First-principles data

When hexagonal SnCdCa (P-62m, no. 189) is calculated with HSE06 with spin–orbit coupling, the Seebeck coefficient S (undoped, DOS scattering, 300 K) is 51 uV/K, the Seebeck coefficient S (undoped, DOS scattering, 600 K) is 30 uV/K and the Seebeck coefficient S (undoped, DOS scattering, 900 K) is 15 uV/K.
We ran r2SCAN with spin–orbit coupling on rhombohedral TaCu3Se3S (R3m, no. 160) and found that its Seebeck coefficient S (undoped, DOS scattering, 900 K) is 411 uV/K.
When Cu2HgIn2S5 (Cm) is calculated with r2SCAN with spin–orbit coupling (remark: The undoped crystal's own electrons and holes change the coefficient by 10 μV/K or more up to 10¹⁹ per cm³ at 300 K, up to 10²⁰ at 600 K and up to 10²⁰ at 900 K, and the second set's often at heavier doping and lower temperature too. Those values, of which some even have their sign reversed, hang on the gap, and on giving electrons and holes the same relaxation time. r2SCAN usually makes a gap too narrow. HSE06 gives these bands a gap of 0.75 eV), the Seebeck coefficient S (undoped, DOS scattering, 300 K) is -45 uV/K, the Seebeck coefficient S (undoped, DOS scattering, 600 K) is -40 uV/K and the Seebeck coefficient S (undoped, DOS scattering, 900 K) is -39 uV/K.
When hexagonal indium(II) sulfide (P63/mmc, no. 194) is calculated with HSE06 with spin–orbit coupling, the Seebeck coefficient S (undoped, DOS scattering, 900 K) is -910 uV/K.
We ran HSE06 with spin–orbit coupling on monoclinic Mg2Sr2As3 (C2/m, no. 12) and found that its Seebeck coefficient S (undoped, DOS scattering, 600 K) is 66 uV/K and its Seebeck coefficient S (undoped, DOS scattering, 900 K) is 82 uV/K.
When cubic dicalcium stannide is calculated with HSE06 with spin–orbit coupling, the Seebeck coefficient S (undoped, DOS scattering, 600 K) is -784 uV/K and the Seebeck coefficient S (undoped, DOS scattering, 900 K) is -526 uV/K.
When AgPdO2 (P2/m) is calculated with HSE06 with spin–orbit coupling, the Seebeck coefficient S (undoped, DOS scattering, 600 K) is -802 uV/K and the Seebeck coefficient S (undoped, DOS scattering, 900 K) is -602 uV/K.
When HfZr2Pd4Sb4 (I-42m) is calculated with r2SCAN with spin–orbit coupling (remark: The undoped crystal's own electrons and holes change the coefficient by 10 μV/K or more up to 10¹⁸ per cm³ at 600 K and up to 10¹⁹ at 900 K, and the second set's often at heavier doping and lower temperature too. Those values hang on the gap, and on giving electrons and holes the same relaxation time. HSE06 gives these bands a gap of 0.77 eV), the Seebeck coefficient S (undoped, DOS scattering, 600 K) is -414 uV/K and the Seebeck coefficient S (undoped, DOS scattering, 900 K) is -256 uV/K.
When monoclinic Hg3TeS2 (Cc, no. 9) is calculated with r2SCAN with spin–orbit coupling (remark: The undoped crystal's own electrons and holes change the coefficient by 10 μV/K or more up to 10¹⁹ per cm³ at 300 K, up to 10²⁰ at 600 K and up to 10²⁰ at 900 K, and the second set's often at heavier doping and lower temperature too. Those values, of which some even have their sign reversed, hang on the gap, and on giving electrons and holes the same relaxation time. r2SCAN usually makes a gap too narrow), the Seebeck coefficient S (undoped, DOS scattering, 300 K) is -107 uV/K, the Seebeck coefficient S (undoped, DOS scattering, 600 K) is -76 uV/K and the Seebeck coefficient S (undoped, DOS scattering, 900 K) is -62 uV/K.
When hexagonal BeNaAs (P63/mmc, no. 194) is calculated with HSE06 with spin–orbit coupling, the Seebeck coefficient S (undoped, DOS scattering, 900 K) is 647 uV/K.
When Mg2HgZn2Se5 (I-4m2) is calculated with r2SCAN with spin–orbit coupling, the Seebeck coefficient S (undoped, DOS scattering, 900 K) is -748 uV/K.
We ran HSE06 with spin–orbit coupling on triclinic In2ZnTe2S2 (P1, no. 1) and found that its Seebeck coefficient S (undoped, DOS scattering, 900 K) is -922 uV/K.
We ran r2SCAN with spin–orbit coupling on galena (PbS) (Fm-3m) (remark: The undoped crystal's own electrons and holes change the coefficient by 10 μV/K or more up to 10¹⁸ per cm³ at 300 K, up to 10¹⁹ at 600 K and up to 10¹⁹ at 900 K, and the second set's often at heavier doping and lower temperature too. Those values hang on the gap, and on giving electrons and holes the same relaxation time. r2SCAN usually makes a gap too narrow. HSE06 gives these bands a gap of 0.29 eV) and found that its Seebeck coefficient S (undoped, DOS scattering, 300 K) is 8 uV/K, its Seebeck coefficient S (undoped, DOS scattering, 600 K) is 3 uV/K and its Seebeck coefficient S (undoped, DOS scattering, 900 K) is -4 uV/K.
When tetragonal InCu2BS4 (I-4, no. 82) is calculated with r2SCAN with spin–orbit coupling, the Seebeck coefficient S (undoped, DOS scattering, 900 K) is -789 uV/K.
We ran HSE06 with spin–orbit coupling on Cd2Sn2Sb3P (C2) and found that its Seebeck coefficient S (undoped, DOS scattering, 300 K) is -452 uV/K, its Seebeck coefficient S (undoped, DOS scattering, 600 K) is -214 uV/K and its Seebeck coefficient S (undoped, DOS scattering, 900 K) is -140 uV/K.
We ran HSE06 with spin–orbit coupling on cubic cadmium monoxide (F-43m, no. 216) and found that its Seebeck coefficient S (undoped, DOS scattering, 600 K) is -772 uV/K and its Seebeck coefficient S (undoped, DOS scattering, 900 K) is -498 uV/K.